Calculated properties

r2SCAN+rVV10 run on cubic copper(I) iodide (110) covered by FeAl3Si2(110), fit 2 finished: shortest interatomic distance across the interface = 2.36 Å, interface dipole = -0.618 eV
r2SCAN+rVV10 run on zinc oxide (0001)B covered by hexagonal lanthanum(0001), fit 2 finished: shortest interatomic distance across the interface = 2.41 Å, interface dipole = 0.603 eV
r2SCAN+rVV10 run on calcium oxide (100) covered by CuAu3(110) finished: shortest interatomic distance across the interface = 1.96 Å, interface dipole = 2.24 eV
r2SCAN+rVV10 run on titanium dioxide (101) [I4_1/amd] covered by Bi4Se3(0001) finished: shortest interatomic distance across the interface = 2.91 Å, interface dipole = -0.842 eV